| formula | space group | case | method | remark | surface formation energy [J m⁻²] |
|---|---|---|---|---|---|
| tetragonal TiCrN2 | P4/mmm | (110) surface, 6.3 Å slab | r²SCAN | doubtful: it includes the strain energy of another functional's geometry | 1.3 |